Calculated properties

CoSi2 (Fm-3m), interstitial Ru; RPBE (remark: not checked against measurements); formation energy above that of the most favorable Ru site, at the Co-rich extreme where the formation energy of a native defect falls to zero 0.00 eV; formation energy above that of the most favorable Ru site, at the Si-rich extreme where the formation energy of a native defect falls to zero 0.43 eV; relative formation energy of Ru (most stable site = 0) at chemical potentials midway between the two limits 0.00 eV
benzaldehyde adsorbed on α-cristobalite SiO2(101) with 2.4 OSiMe3 and 2.4 OH per nm², coverage 0.61 per nm², reacted: C8H9O (with CH3 from the surface, on Si); RPBE-D3//r2SCAN+rVV10 (remark: not checked against measurements; one of several forms of this termination; other products may be lower); reactive adsorption energy from the gas (negative if exothermic) -1.64 eV
the Σ5 (210)[001] symmetric tilt grain boundary in fcc Cu, pulled along its normal at 0 K with the lateral lattice held, 30-site bicrystal 3.6 Å across at its narrowest with boundaries 12 Å apart, 450 eV cutoff, strain counted from the clean bicrystal's length, tension positive; r²SCAN; normal stress at 0% elongation 0.1 GPa; normal stress at 3% elongation 5.1 GPa; normal stress at 6% elongation 9.4 GPa; normal stress at 9% elongation 12.8 GPa; normal stress at 12% elongation 15.6 GPa; normal stress at 15% elongation 17.8 GPa
Mo(110), with half a layer of O in threefold hollows (2×1), reaction WF6 → WF5* + F* (dissociative adsorption), 1.12 nm² cell; transition-state theory on RPBE//r2SCAN+rVV10 (remark: r2SCAN+rVV10 missed its lab check on barriers; a structure isn't fully relaxed); log10 of the rate in s⁻¹ per unoccupied site for gas-phase reactant at 1 Torr crossing the barrier at 100 °C -14.1; log10 of the rate in s⁻¹ per unoccupied site for gas-phase reactant at 1 Torr crossing the barrier at 200 °C -11.0; log10 of the rate in s⁻¹ per unoccupied site for gas-phase reactant at 1 Torr crossing the barrier at 300 °C -8.9; log10 of the rate in s⁻¹ per unoccupied site for gas-phase reactant at 1 Torr crossing the barrier at 400 °C -7.5
GaN, Fe_i center, charge +2, spin 2, about Cs symmetry, nucleus: Ga with 4 N at 1.89 to 2.06 Å and 1 Fe at 2.52 Å, 2.52 Å from the atom with the most spin, mean of 2 alike; PBEsol on HSE06 geometries (remark: the sign means little, as η is near 1); C_Q(⁶⁹Ga) 33.3 MHz
XeF2 on AlN(0001), top Al atoms three-quarters NH2-terminated and one-quarter NH3-terminated, intact molecule, surface coverage 1.00 nm^-2; r2SCAN+rVV10 (remark: not checked against measurements; the slab has an unscreened polarization field; at best metastable, as a reacted form is lower in r2SCAN+rVV10); ΔE_ads (negative means binding) -0.33 eV
Sn on In's site with added H near the interface of amorphous HfO2 on amorphous In2O3, 0.3 Å into the amorphous In2O3 from interface 1; TASK (remark: one site in one model; one charge is only metastable; the glass itself may hold the carrier; its depth differs with its charge; the same calculation in HSE06 missed its lab check); (+2/+1) charge transition level above the a-In2O3 VBM 2.80 eV; (+2/0) charge transition level above the a-In2O3 VBM 2.30 eV
CF4 adsorbed on Si(111), with one H on each top Si atom, coverage 0.87 per nm², intact; r2SCAN+rVV10 (remark: not checked against measurements); ΔE_ads (negative means binding) -0.13 eV
interstitial F at the Σ7 (321)[-111] symmetric tilt grain boundary in CsCl-type NiAl, solute coverage of 3.26 nm⁻²; r2SCAN + Landauer transport (remark: this method missed its lab check on pure metals' clean boundaries; the solute changed the boundary's structure; may not be converged); Δγ_GB (specific resistance change from the clean GB) 0.239 fΩ m²; resistance–area product (RA) 0.979 fΩ m²; mean probability of electron backscattering at the interface 50.6 %; G/A (Landauer) 0.5169 ×10¹⁵ S/m²
sinoite (Si2ON2), W_i center; HSE06 (remark: a lower state may be missing; spin-orbit coupling matters here, and is left out; less sure for a partly filled d or f shell; a charge may not be stable; the host's gap may be too narrow; this method missed its lab check); E(2-/3-) - E_VBM 5.56 eV; E_CBM - E(2-/3-) 1.03 eV
diamond (C), Ni_C center; r2SCAN with HSE06 band edges (remark: such peaks were too low in GaN; this method missed its lab check on levels); PL peak position for radiative electron capture by the +1 charge state 3.22 eV
freestanding (100)-oriented ZrO2 thin film 6 cation layers thick, cut from the ferroelectric orthorhombic Pca2_1 phase, polar axis c, 1×2 cell, bare, doped with 1 Ge for Zr per 51 Å² cell, dopants in the middle layers; one-shot HSE06 on r2SCAN+rVV10 orbitals and geometries (remark: not checked against measurements; includes the doped film's leaving its phase); solution energy (rutile GeO2 consumed, monoclinic ZrO2 formed) -0.070 eV per Ge
aqueous cleavage of the Si-O bond of SiF3-OB(OH)3⁻ (a cluster model of borosilicate glass) by HF with H3O⁺, with 3 extra water molecules treated explicitly, 1 mol L⁻¹ preassembled etchant, via an associative pathway; ωB97M-V/SMD//B3LYP-D4 (remark: this method missed its lab check); relative Gibbs energy of TS4 (hydrogen transfer, 25 °C, separated reactants taken as zero) -34.6 kJ mol⁻¹; G_rel of the 4th intermediate (adduct, 25 °C, separated reactants as reference) -36.9 kJ mol⁻¹; ΔG(TS5, Si-O breaking) at 25 °C relative to separated reactants -26.0 kJ mol⁻¹; product-complex free energy at 25 °C, referenced to the free reactants -41.2 kJ mol⁻¹
gas-phase dissociative ionization e⁻ + FeCpCl(CO) → FeCpCl + CO⁺ + 2 e⁻; PBE0-D3(BJ)//ωB97X-D3(BJ) (remark: not checked against measurements; a ground state's spin is unsure); 0 K thermochemical threshold energy 14.32 eV
a-InZnO (In:Zn = 1:3), O atom (neighbours Zn at 2.02 Å (which has 4 O), Zn at 2.04 Å (4 O), In at 2.13 Å (5 O), In at 2.57 Å (6 O), In at 2.62 Å (5 O); 1.77 Å from the defect) at an O vacancy (charge +2; the missing O was bonded to 3 In and 1 Zn; nearest metals In at 2.0 Å, In at 2.2 Å, In at 2.6 Å, Zn at 2.8 Å and Zn at 2.9 Å); r2SCAN with half a core hole (remark: such values missed their lab check; a learned potential made the glass; includes a lasting rearrangement of the glass); E_onset(with defect) − E_onset(without defect) for the same atom's O K-edge absorption -0.81 eV; O K-edge XAS spectral centroid relative to that of the same atom in the absence of the defect -0.31 eV
polar orthorhombic (Pca21) Hf0.5Zr0.5O2 with Cr on 6.25% of the cation sites and compensating vacancies on 1.56% of the O sites, fully relaxed at zero stress, one Hf15Zr15Cr2O63 special quasirandom structure, uniform switching path that exchanges the polar and spacer layers; LDA (remark: not checked against measurements); energy of the polarization-reversed state with respect to the starting state, for a fixed dopant arrangement 18.3 meV per formula unit; P_s along c (ΔP/2) 49.8 μC cm⁻²
elementary step C2H2* + * → CHC* + H* on Ru(10-15); r2SCAN+rVV10//rev-vdW-DF2 (remark: the same calculation in rev-vdW-DF2 missed its lab check); activation energy from the adsorbed reactant 0.14 eV; E_TS − E(gas-phase reactant) -3.50 eV
RhCl(CO)2 on Rh(111) with 9.9 preadsorbed Si atoms per nm², surface cell area 1.01 nm²; optB88-vdW//rev-vdW-DF2 (remark: the same calculation in rev-vdW-DF2 missed its lab check on clean surfaces; a pose with a barely broken bond is lower; an adsorbed state may be short-lived; it may split as it lands); binding energy to the surface (negative if bound) -2.88 eV; change in adsorption energy relative to the clean surface (positive = weaker binding) 0.65 eV
melt-quenched amorphous InGaZnO4 (quench rate 270 K/ps), O atom (bonded to 1 In, 1 Ga and 1 Zn; 3.90 Å from the defect) at an O vacancy (charge 0; the missing O was bonded to 1 In and 2 Zn; nearest metals Zn at 1.7 Å, Zn at 1.7 Å, In at 2.5 Å, Ga at 3.6 Å and Zn at 3.6 Å); HSE06 on r2SCAN geometries (remark: such values missed their lab check; a learned potential made the glass); C_Q(¹⁷O) 3.48 MHz
the gas-phase reaction ZnMe2 + NH3 → ZnMe(NH2) + CH4; CCSD(T)//PBE0-D3(BJ) (remark: not checked against measurements; the barrier from the reactants' complex may be much higher); enthalpy of activation at 298 K (one step, relative to separated reactants) 110.9 kJ mol⁻¹
CH3CH2CH(ads) on Co(0001); r2SCAN+rVV10//rev-vdW-DF2 (remark: the same calculation in rev-vdW-DF2 missed its lab check); formation energy referenced to gas-phase CH4 and H2 2.28 eV
hexagonal WC (P-6m2), vacancy-mediated Ru diffusion, on the C sublattice, in a pair with one C vacancy; PBEsol on r2SCAN geometries (remark: not checked against measurements; an upper bound; activation energies built on it missed their lab check); migration barrier within the (001) plane 3.54 eV; upper limit on the migration energy for diffusion in all three dimensions 5.13 eV; highest saddle-point energy for solute jumps, relative to the most stable solute–vacancy pair 1.79 eV
amorphous Si3N4, surface groups: 4.3 NH2/nm² + 4.3 NH/nm², reaction C5H9O2* + H* → tBuCOOH at a full inhibitor layer of pivalic acid (bound by tBuCOOH + NH2* → C5H9O2* + NH3; 3.4 per nm²), 1.16 nm² supercell; rev-vdW-DF2//r2SCAN+rVV10 (remark: r2SCAN+rVV10 missed its lab check on layers' densities and losses; a higher saddle may lie on the way; its edge-sharing tetrahedra may be unusually reactive; one patch of a glass that a learned potential made; the slab has a lower form); activation barrier 2.92 eV
the gas-phase reaction Sb(tBu)3 → Sb(tBu)2 + tBu; r2SCAN-D4//PBE0-D3(BJ); BDE at 298 K 164.4 kJ mol⁻¹